Simulation summary

Q: What does r2SCAN ΔSCF on r2SCAN+rVV10 geometries give for a Br atom (bonded to Hf) of intact adsorbed HfBr4 on Ru(0001), with a quarter layer of O in hcp hollows (2×2) (coverage 0.99 per nm²) (remark: its lab check passed, but had no case like this; partly dissociated, with a bond stretched by over 18%; a bond of the surface opens)?
A: The core-level Br 3d5/2 binding energy (from the Fermi level, calibrated to one measured line) is 68.75 eV.

Q: What does r2SCAN ΔSCF on r2SCAN+rVV10 geometries give for a Br atom (bonded to Zr, and to 2 Cu of the surface; one of 2 alike) of intact adsorbed ZrBr4 on bare Cu(111) (coverage 1.14 per nm²) (remark: its lab check passed, but had no case like this)?
A: The core-level Br 3d5/2 binding energy (from the Fermi level, calibrated to one measured line) is 69.01 eV.

Task: estimate the r2SCAN ΔSCF on r2SCAN+rVV10 geometries result for a Br atom (in Br2H2HfN; bonded to Hf; one of 2 alike) of the adsorbed product of the step O-HfBr3* + NH3 → O-HfBr2(NH2)* + HBr (earlier: HfBr4 binds at O-H and loses Br as HBr) on SiO₂(101) (α-cristobalite, single SiOH: 4.9 nm⁻²) (coverage 0.61 per nm²) (remark: its lab check passed, but had no case like this; the product may have lower forms).
Answer: core-level Br 3d5/2 binding energy (from the vacuum level of the adsorbate-free surface, calibrated to one measured line) 74.98 eV

Q: What does PBEsol ΔSCF on r2SCAN+rVV10 geometries give for a Br atom (bonded to Br, and to Ir of the surface) of intact adsorbed Br2 on Ir(111)-(2×2) with 0.25 ML of O in fcc sites (coverage 0.98 per nm²) (remark: at best metastable, as a reacted form is lower)?
A: The core-level Br 3d5/2 binding energy (from the Fermi level, calibrated to one measured line) is 68.94 eV.

Task: estimate the RPBE ΔSCF on r2SCAN+rVV10 geometries result for a Br atom (bonded to Hf) of intact adsorbed HfBr4 on O(2×1)/Mo(110) with threefold-hollow adsorption at θ_O = 0.5 (coverage 0.89 per nm²) (remark: its lab check passed, but had no case like this; partly dissociated, with a bond stretched by over 18%).
Answer: core-level Br 3d5/2 binding energy (from the Fermi level, calibrated to one measured line) 69.09 eV